DD-r²SCAN predicts that the Ta<sub>Hf</sub>–N<sub>O</sub> center in monoclinic hafnium(IV) oxide (P2<sub>1</sub>/c) (in its lowest form at each charge) (remark: not checked against measurements) has a V<sub>rel</sub> (q = 0) of -2.0 Å^3, a rate of change of formation energy with (001) in-plane biaxial tensile strain at charge 0 of 64 meV/% and a formation energy change per unit tensile strain under [100] uniaxial stress, defect charge 0 of 12 meV/%.

DD-r²SCAN predicts that the N<sub>O</sub> defect in A-type lanthanum sesquioxide (net spin 1 μB at charge +2 and 0 μB at charge +1) (remark: one charge is never the lowest (negative U); such values missed their lab check) has a vertical emission energy for radiative electron capture at charge state +2 of 2.20 eV and an E<sub>opt</sub> (vertical), electron photoionization to the conduction band from charge +1 of 4.80 eV.

HSE06 hybrid DFT gives the Ir<sub>Zn</sub> defect in zincite (zinc monoxide) (net spin 2 μB at charge +1 and 3 μB at charge 0) (remark: a lower electronic state was found; one vibration describes it poorly; from an extrapolated curve; such values missed their lab check) a S (q = 0, from the q = +1 geometry) of 60.

DFT (PBEsol) gives the Ga<sub>Ge</sub>–C<sub>Ge</sub> center in diamond-cubic germanium (Fd-3m) (at the measured lattice, charge -1, C3v symmetry) an average C–Ge bond length (3 bonds of the defect C, 64-site supercell, single k-point) of 2.077 Å.

rev-vdW-DF2 gives the band of the bend of OH bonded to Hf and Si (mixed with the Si-O stretch of O bonded to Hf and Si; one mode per cell) at the reacting site before the step O-HfCl(OH)2* + H2O → O-Hf(OH)3* + HCl (earlier: HfCl4 binds at O-H and loses Cl as HCl, then H2O replaces the grafted group's Cl with OH, releasing HCl (twice)) on OH-terminated α-cristobalite SiO<sub>2</sub>(101) with 4.9 single Si-OH groups per nm² (1.6 nm² cell) (remark: not checked against measurements) an infrared band strength per cell for out-of-plane polarisation of 10 km/mol.

HSE06 on r²SCAN geometries predicts that a Zn atom (bonded to 4 O; 3.92 Å from the defect) at an O vacancy with one H 3.2 Å away (charge -1; as H on metal; the missing O was bonded to 1 In, 1 Ga and 1 Zn; the metals nearest to the vacant site are In at 1.7 Å, In at 2.0 Å, In at 2.3 Å, Zn at 2.3 Å and Zn at 3.7 Å) in amorphous In-Ga-Zn-O (In:Ga:Zn = 5:1:6) (remark: such values missed their lab check; a learned potential made the glass; the structure isn't a minimum in HSE06; metals trap two of the electrons, and in HSE06 such forms are almost never as stable as charge +1) has a C_Q(⁶⁷Zn) of -19.2 MHz.

a mean-field microkinetic model on RPBE//rev-vdW-DF2 (worse than guessing on published processes) predicts that thermal ALD of Ir on Ir(211) using sequential pulses of Ir(hfac)(CO)<sub>2</sub>, O<sub>2</sub> and H<sub>2</sub> (doses: 10 Pa for 2 s then 100 Pa for 10 s then 100 Pa for 10 s, with 5 s purges, hfac: hexafluoroacetylacetonate) (remark: this model missed its lab check; every site acts as a step edge in the model; the precursor already loosens a ligand as it lands; the model has no sink for the precursor's carbon, so any that stays limits growth; etching; that may be false, as this functional puts deposition too far uphill; etching may be this functional's error) has a net Ir growth per cycle at 200 °C of -7.8 atoms/nm², a net Ir growth per cycle at 300 °C of -4600 atoms/nm² and a net Ir growth per cycle at 400 °C of -23000 atoms/nm².

LAK on r²SCAN geometries predicts that an O atom (bonded to 1 In and 3 Zn; 3.14 Å from the defect) at interstitial H (charge -1; as H on metal; nearest metals Zn at 1.7 Å, In at 1.9 Å, Zn at 2.5 Å, Ga at 2.9 Å and In at 3.2 Å) in amorphous In-Ga-Zn-O (In:Ga:Zn = 5:1:3) (remark: such values missed their lab check; a learned potential made the glass; usually not the lowest form at this charge) has a C_Q (e²qQ/h) of ¹⁷O of 2.09 MHz.

DD-PBE0 on HSE06 geometries gives the Si<sub>Al</sub>–C<sub>Al</sub> center in sapphire (aluminum(III) oxide) (charge +1, spin 1/2, about C3 symmetry, nucleus: C with 3 O at 1.39 Å, part of the defect and with the most spin) a carbon-13 contact hyperfine coupling of 395 MHz, an anisotropic ¹³C HFC A<sub>aniso</sub> (A∥ = A<sub>iso</sub> + 2A_aniso) of 81.3 MHz and a spin-up minus spin-down electron count in the atom's Voronoi cell of 0.687 electrons.

HSE06 on r²SCAN geometries predicts that an O atom (bonded to 3 Ga; 2.75 Å from the defect) at an O vacancy (charge +2; the missing O was bonded to 3 Ga; nearest metals Ga at 1.8 Å, Ga at 2.1 Å, Ga at 2.4 Å, Ga at 2.8 Å and Ga at 3.3 Å) in amorphous Ga<sub>2</sub>O<sub>3</sub> (a-Ga<sub>2</sub>O<sub>3</sub>) (remark: such values missed their lab check; a learned potential made the glass; the structure isn't a minimum in HSE06; includes a lasting rearrangement of the glass) has a C_Q (e²qQ/h) of ¹⁷O of 5.89 MHz.

B2GP-PLYP-D3(BJ)//ωB97X-D3(BJ) predicts that the gas-phase dissociative ionization e⁻ + SeCl(NHtBu) → SeCl⁺ + NHtBu + 2 e⁻ (remark: not checked against measurements) has a reaction threshold energy from thermochemistry at 0 K of 11.84 eV.

r2SCAN meta-GGA gives Se-site-doped ZnSe (F-43m) with 6.9×10²⁰ N atoms per cm³ (3.12% of that sublattice) (periodic array of neutral dopants, at the undoped r2SCAN lattice, no spin-orbit coupling) (remark: not checked against measurements) an E<sub>V</sub> − E<sub>F</sub> of 0.132 eV and an E<sub>C</sub> − E<sub>F</sub> of 1.841 eV.

LAK ΔSCF on r²SCAN geometries gives an In atom (with a share of the trapped electrons; neighbours O at 2.16, 2.18, 2.30 and 2.50 Å; nearest metal Ga at 2.78 Å; 3.07 Å from the defect) at an O vacancy holding one H (charge -1; as H on metal; the missing O was bonded to 3 In; nearest metals In at 2.0 Å, In at 2.1 Å, In at 2.3 Å, In at 3.1 Å and In at 3.3 Å) in amorphous In-Ga-Zn-O (In:Ga:Zn = 4:1:1) (remark: not checked against measurements; a learned potential made the glass; metals trap two of the electrons, and in HSE06 such forms are almost never as stable as charge +1; includes a lasting rearrangement of the glass; without the cell's charged background, about 0.2 eV higher per unit of positive charge) a ΔE<sub>B</sub>(In 3d) with respect to the pristine-film In average of 0.00 eV.

r2SCAN meta-GGA gives an O atom (bonded to 1 Ga and 3 Zn; 3.89 Å from the defect) at an O vacancy with one H 2.5 Å away (charge -1; as H on metal; the missing O was bonded to 1 Ga and 2 Zn; the metals nearest to the vacant site are Zn at 1.3 Å, Ga at 1.7 Å, Ga at 2.8 Å, Zn at 2.9 Å and Zn at 3.4 Å) in amorphous In-Ga-Zn-O (In:Ga:Zn = 1:3:6) (remark: not checked against measurements; a learned potential made the glass; metals trap two of the electrons, and in HSE06 such forms are almost never as stable as charge +1; without the cell's charged background, about 0.2 eV higher per unit of positive charge; with the core hole its sign may differ) an initial-state chemical shift of the O 1s binding energy from its mean in the defect-free film of -0.35 eV and an initial-state O 1s core-level shift (CLS) from the same atom's binding energy in the pristine structure of -0.46 eV.

r2SCAN meta-GGA predicts that an O atom (bonded to 2 In and 1 Ga; 3.06 Å from the defect) at an O vacancy with one H 3.2 Å away (charge -1; as H on metal; the missing O was bonded to 1 In and 2 Ga; the metals nearest to the vacant site are In at 1.7 Å, Ga at 1.7 Å, Ga at 2.2 Å, Ga at 2.6 Å and Ga at 3.5 Å) in a-InGaO (In:Ga = 1:1) (remark: such values missed their lab check; a learned potential made the glass; metals trap two of the electrons, and in HSE06 such forms are almost never as stable as charge +1; includes a lasting rearrangement of the glass) has a C_Q (e²qQ/h) of ¹⁷O of 5.42 MHz and a quadrupolar asymmetry of 0.53.

r²SCAN+rVV10 gives the etch step *GaF + HF(g) → *GaF-F + H (on 1 P) (HF splitting its H-F bond; once the site has reacted with 1 HF) on clean GaP(110) (1.25 nm² cell) a Ga-F separation at the saddle point (bond formed in the reaction) of 2.04 Å, a F-H separation at the saddle point (bond broken in the reaction) of 1.39 Å and a lower bound on the imaginary frequency of the first-order saddle point of 502 cm⁻¹.